Calculated properties

* AlCr2TiC2 (P6_3/mmc, hexagonal), +2% uniaxial deformation along [0001]: HISS electronic DOS in a window of about ±0.4 eV centered on the Fermi energy 0.175 states/eV per atom, spin polarization P close to the Fermi level -24.25 %, highest spin moment of any atom 2.355 μB